In the lab, bulk BaAl2S4 (cubic, Pa-3) shows a band gap of 4.1 eV. HISS+SOC gives the (100) face of BaAl₂S₄ (barium thioaluminate) in P4/nbm (3.8 Å thin film) a calculated bandgap of 4.41 eV.
MVS gives the Y₅Bi₄S (001) surface in I4/m (6.1 Å thin film) a calculated bandgap of 0.00 eV.
PBEsol predicts that the Sc₂ZnGa (110) surface in Fm-3m (11.7 Å thin film) has a calculated bandgap of 0.00 eV.
r2SCAN predicts that the Pt₃Au (110) surface in Pmmm (11.4 Å thin film) has a calculated bandgap of 0.00 eV.
HISS+SOC gives Cd₂SnO₄ (cadmium stannate) in C2/m a calculated bandgap of 2.87 eV.
SOGGA predicts that a (100)-cut slab of LaAu₂ZnAl (~8 Å thick) has a calculated bandgap of 0.00 eV.
HSE06 predicts that a (001)-cut slab of Mg₂YNi (thickness ≈ 12 Å, indices referred to the ordered cell, Cd substituted for the outermost Mg) has a calculated bandgap of 0.00 eV.
GAM gives a (001)-cut slab of La₃Ga₂Ge₄ (thickness ≈ 8 Å, indices referred to the ordered cell, Sn substituted for the outermost Ga) a calculated bandgap of 0.00 eV.